{"formula": "Cd7BeSeTe7", "sg": "R3m", "xc": "SevenNet-0 (machine-learned potential)", "elastic constant C44 [GPa]": 9.09, "Poisson's ratio (Voigt–Reuss–Hill average)": 0.377, "isotropic aggregate VP [km/s]": 2.964, "speed of sound (shear waves, polycrystal) [km/s]": 1.316, "Debye temperature ΘD from the average sound velocity [K]": 137.0}